Computed values

formula	theory	remark	result
formation of Ta(N(CH3)2)Br4 and SiH3Br from TaBr5 and SiH3N(CH3)2 by gas-phase ligand exchange	ωB97X-D3(BJ)	-	distance between the Ta and Br atoms of the reacting bond in the first reactant 2.46 Å; MBO(Ta–Br) for the reacting bond in the first reactant 1.15; Ta partial charge in the first reactant (Hirshfeld scheme) 0.48 e; reacting Si-N bond distance in reactant 2 1.72 Å; second-reactant Mayer bond order for the Si–N bond that undergoes reaction 1.11; Hirshfeld charge on Si in the second reactant 0.34 e
gaseous TaBr	PBE0-D3(BJ)	spin-orbit coupling is treated only roughly; a ground state's spin is unsure	Ta-Br bond length (central atom to ligand) 2.397 Å; intrinsic atomic orbital charge on the central Ta 0.29 e; Q_Bader of the central Ta 0.55 e